{"compound": "Sn2BaTe3", "space_group": "P-3m1", "system": "+2.4% [0001] uniaxial strain", "method": "TASK", "computed minimum direct energy gap [eV]": 1.275}
{"compound": "Mo4MgCa3O16", "space_group": "C2", "method": "HSEsol", "computed minimum direct energy gap [eV]": 4.161}
{"compound": "GaAl3P2Sb2", "space_group": "Amm2", "system": "-1% uniaxial strain along [001]", "method": "HSE06", "computed minimum direct energy gap [eV]": 1.133, "directionally averaged hole effective mass (harmonic mean) [m0]": 0.223, "elastic strain energy [meV atom⁻¹]": 0.587, "uniaxial stress σ (positive in tension) [GPa]": -0.758}
{"compound": "Al5PSb4", "space_group": "I-4", "system": "under 3 GPa", "method": "PBEsol+D3(BJ)", "computed minimum direct energy gap [eV]": 1.424}
{"compound": "Ti2N2S", "space_group": "Cmc21", "system": "+2% uniaxial strain along [001], other dimensions held", "method": "HSE06", "computed minimum direct energy gap [eV]": 2.231}
{"compound": "HfTiS3Se", "space_group": "Cm", "system": "+5.4% shear strain between [001] and [010]", "method": "evGW@r2SCAN", "computed minimum direct energy gap [eV]": 1.284}
{"compound": "GePSe", "space_group": "C2/m", "method": "HSE06+D3(BJ)", "computed minimum direct energy gap [eV]": 1.327}
{"compound": "C6H11AuCl2S3", "space_group": "P212121", "method": "optB88-vdW", "computed minimum direct energy gap [eV]": 3.065}
{"compound": "ZnLi2Br2I2", "space_group": "P1", "system": "+2% [010] uniaxial strain, lateral dimensions fixed", "method": "r2SCANh", "computed minimum direct energy gap [eV]": 4.609}
{"compound": "KCNS", "space_group": "Pbcm", "system": "+3% uniaxial strain along [100]", "method": "SCAN", "computed minimum direct energy gap [eV]": 4.510}
{"compound": "GeS2", "space_group": "P21/c", "system": "on the lattice of SiS2", "method": "HSE06+D3", "computed minimum direct energy gap [eV]": 3.755, "directionally averaged hole effective mass (harmonic mean) [m0]": 0.740}
{"compound": "caesium cyanide", "space_group": "Pmmn", "method": "HSE06", "computed minimum direct energy gap [eV]": 6.827, "isotropic shear modulus μ (Hill approximation) [GPa]": 2.90, "Hill-averaged Young's modulus [GPa]": 8.04, "Voigt-Reuss-Hill Poisson ratio ν_VRH": 0.385, "vL (polycrystal) [km s⁻¹]": 2.376, "isotropic aggregate VS [km s⁻¹]": 1.027}
{"compound": "C4H4N2O3", "space_group": "P-1", "system": "under 6 GPa", "method": "DD-r2SCANH", "computed minimum direct energy gap [eV]": 4.783}
{"compound": "C12H30I4N2", "space_group": "C2/m", "method": "HSE06", "computed minimum direct energy gap [eV]": 2.752}
{"compound": "C6Br4O6Ru2", "space_group": "C2/m", "system": "under 4 GPa", "method": "evGW0@r2SCAN", "computed minimum direct energy gap [eV]": 4.798}
{"compound": "Ga8As7Sb", "space_group": "I-42m", "method": "evGW0@r2SCAN", "computed minimum direct energy gap [eV]": 1.400}